First-principles data

r2SCAN predicts that the (111) surface of LiFeSi2 [Fm-3m] (no spin) has an E_surf of 0.8 J/m².

r2SCAN gives a (0001)-oriented rhombohedral Mn3Sn2S2 surface [R-3m] an E_vac − EF of 4.7 eV.

optB86b-vdW predicts that monoclinic Pb2S5 [C2] has a magnetic moment of 0.0 μB/atom.

OFR2 predicts that cubic Cr3IrN [Pm-3m] has a volume per atom of 11 Å³ per atom.

r2SCAN gives KZr5N6 [P-3m1] a volumetric mass density of 6.11 g/cm3, an E_hull (compound itself excluded from the hull) of 14 meV atom⁻¹, a cohesion energy of 6.57 eV/atom and a DOS(EF) of 0.24 per eV per atom.

r2SCAN gives a (331)-oriented Heusler LiNi2Sn surface (spin polarization neglected) an E_surf of 1.2 J/m².

r2SCAN predicts that a (10-12)-oriented hexagonal Sr3Mg6Sn2Si3 surface [P63/m] has an E_surf of 0.8 J/m².

rev-vdW-DF2 predicts that Ta2RuH [Immm] has a magnetic moment of 0.0 μB/atom.

PBEsol predicts that orthorhombic Zn(OH)Cl [Pna21] has a shear modulus G of 4 GPa and a modulus of elasticity of 11 GPa.

r2SCAN+U predicts that orthorhombic ZnNiPt2O6 [Cmmm] has a volumetric mass density of 9.55 g/cm3 and an E_hull (compound itself excluded from the hull) of 51 meV atom⁻¹.

r2SCAN+rVV10 gives Ag6TlSe [Cmcm] a volume per atom of 20 Å³ per atom.

PBEsol predicts that a (111)-oriented cubic PaSi3 surface [Pm-3m] has an E_surf of 1.4 J/m².

r2SCAN predicts that rhombohedral Sc2VB4N [R-3m] has a magnetic moment of 0.0 μB/atom.

HSE06+D3 gives tetragonal ZnBeTe2 [I-42d] a theoretical band-gap energy of 2.7 eV.

r2SCAN predicts that MoON [Pmmn] has a transport spin polarization (negative if minority spins dominate) of 0.00 %, a lowest Drude plasma frequency in any crystal direction of 0.43 eV, a ħω_p (largest principal component) of 6.91 eV, a ρ × λ of 14.6 10⁻¹⁶ Ω m², a ρλ along the best axis of 5.8 10⁻¹⁶ Ω m² and a ρ0λ along the worst transport axis of 888.1 10⁻¹⁶ Ω m².

r2SCAN gives tetragonal MgBeS2 [I-42d] a theoretical direct band gap of 3.66 eV.